Calculated properties

compound  space group  system  method  EA [eV]
LuOBr (lutetium oxybromide)  -  ultrathin sheet  r2SCAN  3.21
NiO2 (nickel dioxide)  No. 186  ultrathin sheet, 1 layer thick  rev-vdW-DF2  7.19